According to RPBE//r2SCAN+rVV10, the etch step (*Si)SiF3 + HF(g) → *SiH + SiF4(g) (HF breaking the last Si-Si back bond; once the site has reacted with 2 F2) on fluorine-terminated silicon (110) with one Si-F bond per top-layer atom (1.25 nm² cell) (remark: not checked against measurements) has an E_ads = E(surface + reactant) − E(surface) − E(reactant) of 0.05 eV.
At the HSE06-D3(BJ)//r2SCAN+rVV10 with a ωB97M-V cluster correction level, the reaction O-H* + SiH2I2 → O-SiHI2* + H2 (first ligand exchange) on amorphous SiO2 with a surface OH density of 4.1 nm⁻² (1.45 nm² cell) (remark: not checked against measurements; one patch of a glass that a learned potential made) shows an E(pre-reaction complex) − E(surface) − E(gas-phase reactant) of -0.94 eV, a ΔE from infinitely separated reactants to infinitely separated products of -1.30 eV, a ΔE_rxn from separated reactants to products still adsorbed on the surface of -1.39 eV and an E_des of the gas-phase product of 0.09 eV.
At the rev-vdW-DF2//r2SCAN+rVV10 level, the etch step (*Si)Ge(OH)3 + H2O(g) → *SiH + Ge(OH)4(g) (H2O breaking the last Ge-Si back bond; once the site has reacted with 2 H2O) on H/Si0.5Ge0.5(100)-(2×1) at a coverage of one H on each dimer atom (at the Ge that starts bonded to O at 1.78, O at 1.79, O at 1.80 and Si at 2.39 Å, whose 2.39 Å bond breaks, 1.22 nm² cell) (remark: not checked against measurements; one random arrangement of the alloy) shows an E_ads = E(surface + reactant) − E(surface) − E(reactant) of -0.44 eV.
According to HSE06-D3(BJ)//r2SCAN+rVV10 with a ωB97M-V cluster correction, the reaction Ge2H6(g) → Ge2H5* + H* (dissociative adsorption) at the two atoms of one dimer (bare Ge and bare Ge) on H/Ge(001)-(2×1), H-covered everywhere but the reaction site (2.56 nm² cell) (remark: not checked against measurements) has an adsorption energy before reaction, E(adsorbed) − E(separated) of -0.67 eV and an energy of the product relative to the separated reactants of -2.17 eV.